In2AlAs3 (indium aluminum arsenide) (I-4m2, #119), (100)-oriented surface, 8.5 Å film | RPBE+D3 | ionization potential 4.96 eV
CsCl-type CaHg, point defect Ga_Hg, 1 in 16 | r2SCAN | unit-cell parameter a 3.754 angstrom | ⟨dNN⟩ (dopant site, 8-fold coordination) 3.222 angstrom | atomic volume change ΔΩ/Ω0 -0.409 %
C2MoSi (P3m1, #156), (11-20)-oriented surface, 4.7 Å film | PBE | calculated Eg 0.00 eV
Ga4P3Sb (P-43m, #215) | PET-MAD-S 1.6 (machine-learned potential) | compression modulus 69 GPa
Sn6MgZnO8 (tin magnesium zinc oxide), free-standing 2D crystal | r2SCAN (remark: doubtful) | E_vac − E_CBM 2.05 eV
SnTi2O6 (tin titanium oxide) (C2, #5) | PBEsol | unit-cell parameter a 9.860 angstrom | unit-cell parameter b 5.559 angstrom | length of lattice vector c 6.161 angstrom
NbSSe3W (P3m1, #156), point defect V_W^{0}, 24-atom cell, from the pure elements | r2SCAN+rVV10 (remark: doubtful: it includes the strain energy of another functional's geometry) | formation enthalpy 5.24 eV
Cl2NbS2 (C2/m, #12) | r2SCAN+rVV10 | calculated widest DOS gap near the Fermi level EF 1.600 eV | calculated HOMO-LUMO gap 1.600 eV; vs expt.: band gap = 1.89 eV (single crystal, 298 K, indirect, optical absorption)
Hf2Ti5N7 (hafnium titanium nitride) (P-1, #2), point defect V_Hf^{0}, 28-atom cell, from the pure elements | r2SCAN | formation enthalpy 2.91 eV
YTaO4 (P21/c), (001) surface, 11.3 Å film | PBE | mean NN distance 1.979 angstrom | distance between the top and bottom atomic planes of the slab 10.47 angstrom | smallest interatomic separation 1.858 angstrom
S3SeTe2Zn6 (Pmm2, #25), point defect H_i^{0}, 24-atom cell | PBEsol | greatest distance moved by any host atom 0.213 angstrom
AsP (R3m), (11-20) surface, 16.3 Å film | LDA (remark: doubtful: it includes the strain energy of another functional's geometry) | specific surface energy 0.83 J m⁻²